wurtzite AlN with Be on 4.17% of the cation sites and Ge on 4.17% of the cation sites, stress-free, one quasi-random Al44Be2Ge2N48 cell, lowest unconstrained path found for polarization reversal in 48 formula units by r²SCAN+rVV10 (remark: not checked against measurements) => barrier height for polarization switching 92.6 meV per formula unit
polar orthorhombic (Pca21) Hf0.5Zr0.5O2 with Al on 12.5% of the cation sites and Mo on 6.25% of the cation sites, stress-free, one quasi-random Hf13Zr13Al4Mo2O64 cell, uniform polarization reversal with the polar and spacer layers swapping roles by DFT (PBEsol) (remark: not checked against measurements; another path to the same state is lower) => barrier height for polarization switching 22.4 meV per formula unit
Mg and Ge co-doped wurtzite GaN (12.5% and 12.5% of cation sites, respectively), zero stress, single Ga36Mg6Ge6N48 SQS, homogeneous polarization switching via the nonpolar h-BN-like phase by HSE06 on r²SCAN+rVV10 geometries (remark: not checked against measurements) => barrier height for polarization switching 419.5 meV per formula unit
Zn and Zr co-doped wurtzite AlN (16.7% and 16.7% of cation sites, respectively), (0001) film, +2% biaxial strain, one Al32Zn8Zr8N48 SQS, lowest-barrier unconstrained switching path found, 48 f.u. by r2SCAN meta-GGA (remark: not checked against measurements) => barrier height for polarization switching 60.2 meV per formula unit
Pca2₁ HfO2 with 12.5% Y on cation sites, compensated by vacancies on 3.12% of O sites, (111) film, 0% biaxial strain, one Hf28Y4O62 SQS, lowest-barrier unconstrained switching path found, 32 f.u. by DFT-LDA (remark: not checked against measurements) => barrier height for polarization switching 31.5 meV per formula unit
Pca2₁ ZrO2 with 12.5% Ce on the cation sites, (001) film, -2% biaxial strain, one Zr28Ce4O64 SQS, lowest-barrier unconstrained switching path found, 32 f.u. by r2SCAN meta-GGA (remark: not checked against measurements) => barrier height for polarization switching 20.6 meV per formula unit
polar orthorhombic (Pca21) HfO2 with La on 6.25% of the cation sites and compensating vacancies on 1.56% of the O sites, (111) film at -1% biaxial strain, one quasi-random Hf30La2O63 cell, uniform polarization reversal with the polar and spacer layers swapping roles by DFT-LDA (remark: not checked against measurements) => barrier height for polarization switching 61.3 meV per formula unit, ΔE between final and initial polarization states, E_final − E_initial, with dopants kept on their original sites 32.3 meV per formula unit, spontaneous polarisation along c, taken as half the switched charge 53.1 μC/cm²
cation-codoped polar orthorhombic ZrO2 containing La (6.25% of cation sites) and Nb (6.25% of cation sites), (001)-oriented film at +2% epitaxial strain, biaxial, one Zr28La2Nb2O64 special quasirandom structure, uniform switching through the t-phase by r²SCAN+rVV10 (remark: not checked against measurements; the path passes a structure below both polar states; the tetragonal structure is no minimum here, so the path may pass by others) => barrier height for polarization switching 15.5 meV per formula unit
Pca2₁ ZrO2 with 12.5% Ti on the cation sites, (111)-oriented film at -2% epitaxial strain, biaxial, one Zr28Ti4O64 special quasirandom structure, uniform switching through the t-phase by r²SCAN+rVV10 (remark: not checked against measurements; the tetragonal structure is distorted) => barrier height for polarization switching 28.0 meV per formula unit, ΔE between final and initial polarization states, E_final − E_initial, with dopants kept on their original sites -2.2 meV per formula unit, spontaneous polarisation along c, taken as half the switched charge 58.3 μC/cm², spontaneous polarization along the film normal 34.8 μC/cm²
Pca21-phase Hf0.5Zr0.5O2 with strontium on 3.12% of its cation sites, 1.56% of its O sites vacant to compensate and a further 1.56% vacant without compensation, stress-free, one SQS (Zr16Hf15SrO62), homogeneous switching, polar layers become spacers and spacers become polar by DFT (PBEsol) (remark: not checked against measurements) => barrier height for polarization switching 50.7 meV per formula unit, ΔE between final and initial polarization states, E_final − E_initial, with dopants kept on their original sites 23.2 meV per formula unit, spontaneous polarisation along c, taken as half the switched charge 48.5 μC/cm²
Pca2₁ Hf0.5Zr0.5O2 with 6.25% Er on cation sites, compensated by vacancies on 1.56% of O sites, (111) thin film, in-plane biaxial strain +2%, one Hf15Zr15Er2O63 quasirandom supercell, homogeneous ferroelectric switching along the polar/spacer layer-exchange path by DFT-LDA (remark: not checked against measurements) => barrier height for polarization switching 25.2 meV per formula unit, ΔE between final and initial polarization states, E_final − E_initial, with dopants kept on their original sites 10.6 meV per formula unit, spontaneous polarisation along c, taken as half the switched charge 45.8 μC/cm²
Pca2₁ HfO2 with 6.25% Ca on cation sites, compensated by vacancies on 3.12% of O sites, (001) film, 0% biaxial strain, one Hf30Ca2O62 SQS, lowest-barrier unconstrained switching path found, 32 f.u. by DFT-LDA (remark: not checked against measurements; the path passes a structure below both polar states) => barrier height for polarization switching 30.3 meV per formula unit